When a neutral Co vacancy (V$_\text{Co}$) (9-fold site) in Hf$_{2}$Co$_{12}$Si$_{7}$ (P-6) (supercell size: 42 atoms) is calculated with optPBE-vdW (remark: doubtful: the moment doesn't fit the electron count, so bands are partly filled on this k-mesh), the net spin moment of the cell is 1.238 μB and the largest spin moment on one atom is 0.233 μB. When Ga substituting for In in InAsS4 (I-4) (1 in 5) is calculated with DFT (r2SCAN), the lattice constant a is 5.790 Å, the lattice constant c is 9.272 Å, the mean distance from the doped site to its 4 nearest neighbours is 2.298 Å and the change in volume per atom is -1.535 %. When the (100) surface of TiRhSi (Pnma) (6.2 Å film) is calculated with r2SCAN+SOC, the work function is 3.06 eV. When Cd incorporated on the Sb sublattice (Cd$_\text{Sb}$) in Sr$_{2}$SbSnP (P-1) (1/6 substitution) is calculated with hybrid DFT (HSE06), the lattice constant a is 4.497 Å, the lattice constant b is 7.128 Å, the lattice constant c is 11.08 Å, the mean distance from the doped site to its 2 nearest neighbours is 2.843 Å and the change in volume per atom is 0.624 %. We ran HSE12 on a neutral Au vacancy (V$_\text{Au}$) (next to 3 In and 6 Sc) in ScAuIn (P-62m) (supercell size: 27 atoms) and found that its density of states within about 0.4 eV of the Fermi level is 0.248 states/eV per atom. We ran hybrid DFT (HSE06) on the (110) surface of K2NaZnF6 (Fm-3m) (8.8 Å film) and found that its computed band gap is 0.00 eV. When ordered In$_{0.4}$Ga$_{0.6}$As$_{0.8}$Sb$_{0.2}$ (Imm2) is calculated with DFT-PBEsol, the computed band gap is 0.00 eV. When a neutral O vacancy (V$_\text{O}$) (site 2 of 4) in BaLaFeBiO$_{6}$ (Cm) (supercell size: 30 atoms) is calculated with DFT-PBEsol, the density of states within about 0.4 eV of the Fermi level is 0.260 states/eV per atom, the spin polarisation near the Fermi level is -37.71 %, the net spin moment of the cell is 11.96 μB and the largest spin moment on one atom is 3.480 μB. We ran DFT-PBEsol on the (1 1 0) face of Fe$_{2}$NiAs (I-4) (12.9 Å thick) and found that its surface energy is 1.19 J/m2. We ran WC on Sc substituting for Sr in Sr2OsO6 (P-3) (1 in 6) and found that its net spin moment of the cell is 0.990 μB and its largest spin moment on one atom is 0.184 μB. We ran mBEEF on a neutral C vacancy (V$_\text{C}$) (next to 1 Mo and 3 Si) in Ti$_{2}$Si$_{2}$MoC$_{5}$ (R3m) (supercell size: 40 atoms) and found that its density of states within about 0.4 eV of the Fermi level is 0.288 states/eV per atom. We ran DFT (r2SCAN) on a neutral As self-interstitial (As$_\text{i}$) in Ga$_{4}$N$_{2}$PAs (Cm) (supercell size: 32 atoms) and found that its largest shift of a host atom is 3.479 Å.